With PBEsol, we obtain for cubic LaAg4Sn [F-43m, cubic] a DOS within ~0.4 eV of EF of 0.494 states/eV per atom. With PET-OMat-S (machine-learned potential), we obtain for rhombohedral Li4BaBi2 [R-3m, rhombohedral] a volume per atom of 26.4 A^3/atom. Calculations on hexagonal AuInBi [P63mc, hexagonal] with PBEsol (remark: without LO-TO splitting) yield a highest Γ-point phonon frequency of 125 cm^-1. Calculations on tetragonal CaScSb [I4/mmm, tetragonal] with vdW-DF-cx yield a DOS within ~0.2 eV of EF of 1.159 states/eV per atom. With PBEsol, we obtain for TiMoAl2 [Imm2] a formation enthalpy of -0.27 eV/atom. With HISS, we obtain for the monoclinic CaPtGe(001) surface [P21/c, monoclinic] (film 7.0 angstroms in thickness) (remark: doubtful: it includes the strain energy of another functional's geometry) a surface energy of 1.41 J m-2. With HSE06, we obtain for TaCuGe [Pnma] a DOS within ~0.4 eV of EF of 0.159 states/eV per atom. Calculations on Zr2IrP [P21/m] with PBEsol yield a volume per atom of 17.7 A^3/atom. Calculations on substitutional Pd on the As site in famatinite-type Cu3AsSe4 (substitution level 1/4) with r2SCAN+rVV10 yield a DOS within ~0.4 eV of EF of 0.425 states/eV per atom. Calculations on a neutral Mn vacancy in monoclinic Sc2MnNi2 [C2/m, monoclinic] (30-atom simulation cell) with PBEsol+DMFT yield a highest long-lived on-site d-electron moment in the paramagnetic (PM) phase of 3.320 μ_B and a largest instantaneous d-shell moment m_inst of 3.505 μ_B. Calculations on monoclinic Bi3SbTe6 [P21/m, monoclinic] with PBEsol yield a length of lattice vector a of 12.84 Å, a b-axis length of 4.319 Å, a length of lattice vector c of 13.04 Å, a mass density of 7.362 g/cm3, a mean nearest-neighbour distance of 2.981 Å and a β (conventional cell) of 109.1 °. With PBEsol, we obtain for a neutral Li interstitial in rhombohedral Li2AgBiCl6 [R3, rhombohedral] (30-atom simulation cell, with respect to the elemental phases) a formation energy E_f of -0.85 eV. With mBEEF, we obtain for a (101) film of TiBi2 (about 9 Å thick) a workfunction of 4.14 eV. With r²SCAN, we obtain for the rhombohedral Sc3Zr2N4(10-11) surface [R-3m, rhombohedral] (film 8.3 angstroms in thickness) a workfunction of 3.66 eV. Calculations on a neutral Al-on-W antisite defect in rhombohedral Ti4WAl2C3 [R3m, rhombohedral] (40-atom simulation cell) with r²SCAN yield a DOS within ~0.4 eV of EF of 0.338 states/eV per atom. Calculations on a (010) slab of CaMg5Sn6 (approximately 14 Å in thickness, {110}-oriented in the parent tetragonal frame, silver in place of the outermost magnesium) with PBEsol (remark: doubtful) yield a workfunction of 4.33 eV. Calculations on a (100) slab of VRh8 (around 8 Å thick, {110} surface in the parent cubic setting, substitutional Co on the outermost Rh sites) with PBEsol (remark: doubtful) yield a net magnetic moment μ of 0.75 μ_B/atom. Calculations on a neutral Pt vacancy in tetragonal ScRhPt2 [P4/mmm, tetragonal] (32-atom simulation cell, with respect to the elemental phases) with PBEsol yield a formation energy E_f of 2.68 eV. Calculations on substitutional Ga on the Al site (site 2 of 3) in rhombohedral Pt2NiAl3 [R3m, rhombohedral] (with 4.76% gallium) with OFR2 yield a DOS within ~0.4 eV of EF of 0.504 states/eV per atom. Calculations on the tetragonal Ba2HfO4(001) surface [I4/mmm, tetragonal] (film 6.7 angstroms in thickness) with LDA yield a valence band maximum below the vacuum level of 3.33 eV. Calculations on orthorhombic ordered Ta0.25Nb0.75O2 [Immm, orthorhombic] with optPBE-vdW yield a DOS within ~0.4 eV of EF of 0.349 states/eV per atom. Calculations on the (100) surface of CoAu2Zn5 [I4/mmm] (7.9 Å film) with HSE06 yield a calculated bandgap energy of 0.00 eV. With WC, we obtain for S substituting for Se in Sn3SeTe2 [P-3m1] (1 in 4) (remark: doubtful: the cells may differ in a second way, such as a distortion that only some of them made, so their differences needn't come from the stated change) a calculated ε(lowest unoccupied) − ε(highest occupied) of 0.170 eV. With HSE12, we obtain for monoclinic Cs2In2As2O [C2/m, monoclinic] a calculated minimum direct energy gap of 1.899 eV.